First-principles data

HSE06 hybrid DFT run on SrMg2Bi2 in C2/m finished: calculated minimum direct band gap = 0.56 eV, calculated band gap with SOC = 0.08 eV, calculated minimum vertical band gap in the presence of SOC = 0.19 eV
r2SCAN meta-GGA run on SrPdS2 in Cmcm finished: average volume per atom = 23.5 Å3/atom
r2SCAN meta-GGA run on Ag2MgCr2O8 in Amm2 finished: VB1–VB2 splitting = 0.37 eV
r2SCAN meta-GGA run on TiGa2 in Cmmm finished: unscreened intraband plasma energy = 3.84 eV, minimum unscreened plasma energy over polarizations = 3.20 eV, first (lowest) plasmon energy = 15.74 eV, solar absorptance of an opaque sample = 44 %, fraction of daylight transmitted by a 10-nm-thick film = 19 %, width of the photon-energy range with hyperbolic dispersion = 0.00 eV
r2SCAN meta-GGA run on MnSbS2 in R-3m finished: electric field gradient (EFG) Vzz at manganese nuclei = -0.41 ×10²¹ V/m², asymmetry parameter of the electric field gradient at Mn = 0.00, size of the Mn NMR quadrupolar coupling CQ = 3.23 MHz, position of the highest-frequency peak in the manganese NQR spectrum = 0.970 MHz, electric field gradient (EFG) Vzz at antimony nuclei = 23.4 ×10²¹ V/m², asymmetry parameter of the electric field gradient at Sb = 0.00
HSE06 hybrid DFT run on RbKPu2Cl8 in P2/m finished: calculated minimum direct band gap = 3.66 eV
r2SCAN meta-GGA run on MgSn5 in C2/m finished: perceptual lightness L* = 94, redness (a*) = 0.00, CIELAB b* = 0.00, C* = 0.00
HSE06 hybrid DFT run on LaMnS3 in Pnma finished: calculated electronic band gap = 0.26 eV
r²SCAN+rVV10 run on RbPuAu2Sb2 in P-3m1 finished: size of the Sb NMR quadrupolar coupling CQ = 331 MHz, position of the highest-frequency peak in the antimony NQR spectrum = 99.3 MHz
r²SCAN+U+rVV10 run on KV2Br6 in C2/m finished: net magnetization = 0.21 T, P(EF) = 100 %
r²SCAN+U run on Sr2FeTiO6 in Fm-3m finished: real part of the dielectric constant at a wavelength of 633 nm = 2.3, imaginary part of the relative permittivity at 633 nm = 0.99
r2SCAN meta-GGA run on VFe6Si in P4/mmm finished: 450 nm reflectance = 57 %, 550 nm reflectance = 58 %, 633 nm reflectance = 58 %, 650 nm reflectance = 59 %
r2SCAN meta-GGA run on Sc2Mg2InGa in P-6m2 finished: mean net atomic charge of Sc from Bader analysis = 1.30 e, mean net atomic charge of Mg from Bader analysis = 1.44 e, mean net atomic charge of In from Bader analysis = -2.81 e, mean net atomic charge of Ga from Bader analysis = -2.66 e
r2SCAN meta-GGA run on KBa2Nb3O10 in P4/mmm finished: E_form = -3.03 eV/atom
r2SCAN meta-GGA run on Pt2SnGe2 in C2/m finished: absorption cross section per particle volume (C_abs/V) for a small sphere immersed in water, 400 to 700 nm = 13 μm²/μm³, absorption cross section per particle volume (C_abs/V) for a small sphere immersed in water, 700 to 1350 nm = 5.3 μm²/μm³
r2SCAN meta-GGA run on CaNiAl in Pnma finished: Ni 3d PDOS per atom integrated over occupied states = 9.0, normalized first moment of the occupied Ni 3d projected density of states about EF = -1.67 eV, Al 3p PDOS per atom integrated over occupied states = 2.7, normalized first moment of the occupied Al 3p projected density of states about EF = -2.50 eV